p(2×2)-O/Ir(111) (0.25 ML, fcc hollow), surface Ir atom (bonded to H and 9 Ir; 1.2 Å below the adsorbate-free surface's top heavy atom) beside intact adsorbed SiMe4, coverage 0.98 × 10¹⁴ cm⁻²; r2SCAN+rVV10; length of the Ir–H bond 1.95 Å; shortest Ir–Ir bond length 2.71 Å; d_max(Ir–Ir) 2.73 Å